Calculated properties

Crystal, Space group, Case, Functional, Remark, Result, experimental value
Ni4HfMg, F-43m, biaxially strained by -3.6% in the (001) plane, LDA (VWN), -, average DOS within approximately ±0.2 eV of the Fermi level 0.637 states/eV per atom, -
Mn5Ca5O13, P4/m, -, r²SCAN, not the ground state, net spin moment 0.83 μB/atom, -
C4H4O2, P21, biaxially strained by +2% in the (001) plane, DD-RSH-CAM, -, calculated bandgap 7.54 eV, -
Al2Te3, I41md, -, SG4, -, calculated E_g^dir 1.763 eV, "Al2Te3 (wurtzite, P63mc): optical gap = 2.2 eV (300 K)"
Sc3InAlN5, R3m, -1.5% biaxial strain in the (10-10) plane, PET-MAD-S 1.6 (machine-learned potential), -, E_strain 7.170 meV per atom; mean in-plane normal stress in the tension-positive convention -7.232 GPa, -
SnF4, C2/c, -, LC-ωPBE, -, calculated bandgap 10.54 eV, -
NbS2, R-3m, -, HSE06+D3(BJ), -, average DOS within approximately ±0.2 eV of the Fermi level 0.530 states/eV per atom; ⟨v_F⟩ 5.045 10⁵ m/s, -
Pb2BaTe3, P-3m1, biaxially strained by +0.5% in the (0001) plane, GW (G0W0@HSE06), -, calculated bandgap 1.96 eV, -
Al4AuSc2Ge2, I4/mmm, lattice parameters set to Sc2NiAl4Ge2 values, MS-B86bl, -, calculated bandgap 0.00 eV, -
TaVPd, P4mm, at 1.5 GPa, SG4, -, average DOS within approximately ±0.2 eV of the Fermi level 0.908 states/eV per atom, -
FeY2BaO6, R-3, -, GGA-PBEsol, -, average DOS within approximately ±0.2 eV of the Fermi level 0.494 states/eV per atom; electron spin polarization in an energy window around E_F -100 %; maximum local spin moment 1.746 μB, -
LuY2La3O9, P3m1, -, r²SCAN, -, atomic volume 14.8 Å^3/atom, -